Simulation summary

- GaIn5P2As4 [P3m1], neutral indium on the phosphorus site (next to 4 In), supercell size: 36 atoms, reference: pure elements: HSE06 (remark: doubtful: it includes the strain energy of another functional's geometry) formation enthalpy 2.89 eV